DFT results

NKN (space group R3, #146)
functional: HSE06@PBE
calculated band gap E$_{g}$: 5.91 eV

M'-yttrium orthotantalate, (010)-oriented surface, 16.6 Å film
functional: PBE0@PBE
valence band maximum below the vacuum level: 9.18 eV

AsBeLi, (100) film, about 9 Å thick (on the ordered crystal's own axes)
functional: DFT (r2SCAN)
valence band maximum below the vacuum level: 4.43 eV

AlGaO$_{3}$ (space group R$\bar{3}$, #148), (0001)-oriented surface, 4.5 Å film
functional: HSE06@PBE
E$_{vac}$ − E$_{CBM}$: 2.82 eV

m-lithium zirconium oxide, (010)-oriented surface, 9.1 Å film
functional: HSE06@PBE
valence band maximum below the vacuum level: 6.71 eV

SSeTi (space group P3m1, #156), sheet, 3 layers
functional: PBE+D3(BJ)
remark: doubtful
vacuum work function: 5.52 eV

Au$_{5}$Ba (space group P6/mmm, #191), La$_\text{Ba}$, 1 in 6
functional: DFT (r2SCAN)
remark: doubtful: the k-mesh, or the interpolation on it, may be too coarse
unit-cell parameter a: 5.832 Å
c lattice constant: 4.500 Å

F$_{2}$LaN$_{2}$Ta (space group Cmc2$_{1}$, #36)
functional: DFT (PBE)
calculated band gap E$_{g}$: 2.30 eV